DFT results

rock-salt TaC [Fm-3m], (110) surface, 11.0 Å film by r2SCAN -> work function 4.03 eV [experimental value: TaC (Fm-3m): work function = 3.8 eV]